r²SCAN gives Sc4Al3Si (Pmm2) an electric field gradient (EFG) Vzz at silicon nuclei of -0.69 ×10²¹ V/m² and an electric field gradient asymmetry η at the silicon nucleus of 0.43.
r²SCAN+rVV10 gives monoclinic NaTcH2Cl8 (C2/m, #12) an electric field gradient (EFG) Vzz at sodium nuclei of -0.39 ×10²¹ V/m², an electric field gradient asymmetry η at the sodium nucleus of 0.41, a magnitude of CQ(Na) of 0.979 MHz, a highest pure quadrupole resonance frequency of sodium of 0.503 MHz, an electric field gradient (EFG) Vzz at technetium nuclei of -5.83 ×10²¹ V/m² and an electric field gradient asymmetry η at the technetium nucleus of 0.27.
r²SCAN predicts that orthorhombic V4Mn3Co (Pmmm, #47) has an electric field gradient (EFG) Vzz at cobalt nuclei of 0.68 ×10²¹ V/m², an electric field gradient asymmetry η at the cobalt nucleus of 0.10, a magnitude of CQ(Co) of 6.88 MHz and a highest pure quadrupole resonance frequency of cobalt of 1.47 MHz.
r²SCAN gives hexagonal YNiZn4 (P-6m2, #187) an electric field gradient (EFG) Vzz at yttrium nuclei of 4.47 ×10²¹ V/m², an electric field gradient asymmetry η at the yttrium nucleus of 0.00, an electric field gradient (EFG) Vzz at nickel nuclei of -1.11 ×10²¹ V/m², an electric field gradient asymmetry η at the nickel nucleus of 0.00, a magnitude of CQ(Ni) of 4.36 MHz and a highest pure quadrupole resonance frequency of nickel of 2.18 MHz.
r²SCAN gives cubic Sc2InS4 (Fd-3m, #227) an electric field gradient (EFG) Vzz at scandium nuclei of -1.10 ×10²¹ V/m², an electric field gradient asymmetry η at the scandium nucleus of 0.00, a magnitude of CQ(Sc) of 5.85 MHz, a highest pure quadrupole resonance frequency of scandium of 1.25 MHz, an electric field gradient (EFG) Vzz at indium nuclei of 0.00 ×10²¹ V/m² and an electric field gradient (EFG) Vzz at sulfur nuclei of 7.33 ×10²¹ V/m².
r²SCAN gives tetragonal CaZn2In2 (I4/mmm, #139) an electric field gradient (EFG) Vzz at calcium nuclei of 1.22 ×10²¹ V/m², an electric field gradient asymmetry η at the calcium nucleus of 0.00, a magnitude of CQ(Ca) of 1.20 MHz, a highest pure quadrupole resonance frequency of calcium of 0.257 MHz, an electric field gradient (EFG) Vzz at zinc nuclei of -3.57 ×10²¹ V/m² and an electric field gradient asymmetry η at the zinc nucleus of 0.00.
r²SCAN predicts that UGeSe (I4/mmm) has an electric field gradient (EFG) Vzz at germanium nuclei of -23.7 ×10²¹ V/m², an electric field gradient asymmetry η at the germanium nucleus of 0.55, a magnitude of CQ(Ge) of 112 MHz, a highest pure quadrupole resonance frequency of germanium of 18.3 MHz, an electric field gradient (EFG) Vzz at selenium nuclei of -2.03 ×10²¹ V/m² and an electric field gradient asymmetry η at the selenium nucleus of 0.00.
r²SCAN gives orthorhombic Zr3Ni2Ga6 (Pmmn, #59) an electric field gradient (EFG) Vzz at nickel nuclei of 1.92 ×10²¹ V/m², an electric field gradient asymmetry η at the nickel nucleus of 0.84, a magnitude of CQ(Ni) of 7.53 MHz and a highest pure quadrupole resonance frequency of nickel of 4.19 MHz.